Computed values

HgCd₄O₅ (C2/m) by DFT-r2SCAN -> ρ × λ (worst axis) 292 ×10⁻¹⁶ Ω m²
Na₃Pb₂US₆ (C2/m) by DFT-r2SCAN -> maximum spin moment within an atomic sphere 1.21 μ_B
C₁₈H₁₅AgN₄O₄ (P-1) by r2SCAN+rVV10 -> average Bader charge of Ag 0.62 e, average Bader charge of C 0.43 e, average Bader charge of O -1.26 e, average Bader charge of N -1.32 e, average Bader charge of H 0.13 e
Cs₂DyCl₅ (Pnma) by r2SCAN+rVV10 -> electron effective mass along b 0.57 m_0, electron effective mass m_e* along the a direction 20 m_0
BaPd₃Rh₄O₁₂ (Im-3) by DFT-r2SCAN -> real part of the relative permittivity at 633 nm 8.2, imaginary permittivity ε″ at 633 nm 6.6
Mg₅Ir₄Sn (C2/m) by DFT-r2SCAN -> unscreened plasma frequency 4.10 eV, rms electron group velocity at E_F 5.45 ×10⁵ m/s, figure of merit ρ_0λ 17.2 ×10⁻¹⁶ Ω m², plasma frequency along the direction where it is lowest 3.65 eV, maximum plasma energy ħω_p 4.32 eV, ρ × λ (best axis) 14.9 ×10⁻¹⁶ Ω m²
YC (C2/m) by r2SCAN+rVV10 -> electronic density of states at the Fermi level N(E_F) 0.48 per eV per atom
K₃NdAc₂Te₆ (C2/m) by r2SCAN+rVV10 -> splitting of the top two valence bands 0.00 eV
green phase BaSm₂CuO₅ by DFT-r2SCAN -> shear modulus G 64.1 GPa, Young's modulus E 164 GPa, Poisson coefficient 0.28, crystallographic density D_x 7.44 g/cm^3, B 124 GPa, universal anisotropy 0.27
AuSb₅ (C2/m) by r2SCAN+rVV10 -> imaginary part of the dielectric constant due to interband transitions at 0.5 eV 141, imaginary part of the dielectric constant due to interband transitions at 0.75 eV 118, imaginary part of the dielectric constant due to interband transitions at 1 eV 99, imaginary part of the dielectric constant due to interband transitions at 1.25 eV 56, imaginary part of the dielectric constant due to interband transitions at 1.5 eV 36, imaginary part of the dielectric constant due to interband transitions at 2 eV 17
SrCrTeO6 (P-31c) by DFT-r2SCAN -> unsigned on-site spin magnetic moment (Cr, w/ SOC) 1.64 μ_B
SbPCl₄F₆ (P4/n) by r2SCAN+rVV10 -> computed direct band gap 5.29 eV, computed electronic band gap E_g with SOC included 5.23 eV